Computed values

According to r2SCAN, a (11-20) slab of CaNi2Ga in P63/mmc, hexagonal (10.2 Å film) (remark: doubtful) has a density of states within about 0.2 eV of the Fermi level of 0.751 states/eV per atom.

According to WC, a (110) slab of MnFe3PtNi3 in P4mm, tetragonal (3.7 Å film) has a density of states within about 0.2 eV of the Fermi level of 1.000 states/eV per atom and a largest spin moment on one atom of 4.106 μB.

According to WC, U2Rh2In in P4/mbm has a density of states within about 0.2 eV of the Fermi level of 2.250 states/eV per atom, a spin polarisation near the Fermi level of 49.13 % and a largest spin moment on one atom of 1.222 μB.

At the r2SCAN level, a (010) slab of CoCu2Al in C2/m, monoclinic (5.4 Å film) shows a density of states within about 0.2 eV of the Fermi level of 0.452 states/eV per atom and a largest spin moment on one atom of 1.834 μB.